First-principles data

crystal  system  theory  remark  mean formation energy per adsorbate (10.3 per nm², against BH3(g) and H2(g)) [eV]
an adlayer of atomic B on Rh(100)  1.16 nm² cell  optB88-vdW//rev-vdW-DF2  the surface itself rearranges; lies above a mixture of thinner and denser layers in rev-vdW-DF2  -1.76